First-principles data

| compound | system | method | remark | result |
|---|---|---|---|---|
| adsorbed CHC on Rh(111) with preadsorbed O at 6.0 atoms/nm² | 1.01 nm² cell | optB88-vdW//rev-vdW-DF2 | the same calculation in rev-vdW-DF2 missed its lab check on clean surfaces | formation energy with CH4(g) and H2(g) as reference states 3.37 eV; weakening of adsorption relative to the clean surface (positive if weaker) 0.80 eV |
| adsorbed BH2 on Ru(0001) with preadsorbed F at 11.8 atoms/nm² | 1.02 nm² cell | r2SCAN+rVV10//rev-vdW-DF2 | the same calculation in rev-vdW-DF2 missed its lab check on clean surfaces | formation energy with BH3(g) and H2(g) as reference states -1.09 eV; weakening of adsorption relative to the clean surface (positive if weaker) 1.47 eV |